Computed values

1. an antiparallel bilayer of ZrSe2 midway between AbC AcB and AbC BaC stacking, under a vertical pressure of 8 GPa, sites lettered from the bottom, anions in capitals: LDA (remark: not checked against measurements) energy (enthalpy) relative to AbC AcB stacking 55.51 meV per unit cell, interlayer spacing between the facing atomic planes 2.538 Å
2. antiparallel bilayer of HfS2 with its upper layer shifted 5/12 of the cell's long diagonal from AbC CbA stacking, under a vertical pressure of 8 GPa, sites lettered from the bottom, anions in capitals, AbC AcB is at 1/3: r2SCAN+rVV10 (remark: not checked against measurements) energy (enthalpy) relative to AbC AcB stacking 30.02 meV per unit cell, interlayer spacing between the facing atomic planes 2.583 Å, electrostatic potential step (vacuum above minus below) 6.6 mV